Computed values

Ruddlesden-Popper Ca5Sn4O13, stress-free, space group Cmc21; r2SCAN+rVV10 (remark: not checked against measurements); effective coordination number of Sn 6; largest displacement of Sn from its ideal site 0.15 Å; largest displacement of O from its ideal site 0.70 Å